According to r²SCAN+rVV10, NaErSe2 (space group R-3m) (remark: 4f moments left out) has a net spin moment of 0.00 Bohr magnetons per atom.

At the r²SCAN level, YRu2O6 (space group P-31m) shows a net spin moment of 0.00 Bohr magnetons per atom.